Mg2TeSO8 (P-4m2) by SCAN0 (remark: doubtful: it includes the strain energy of another functional's geometry) => enthalpy of mixing ΔH_mix from the F-43m end members MgSO4 and MgTeO4 14.91 meV atom⁻¹
cubic Mg4TeS3O16 (#215) by SevenNet-l3i5 (machine-learned potential) (remark: doubtful: the cell and its end members may not have kept one structure) => enthalpy of mixing ΔH_mix from the F-43m end members MgSO4 and MgTeO4 8.575 meV atom⁻¹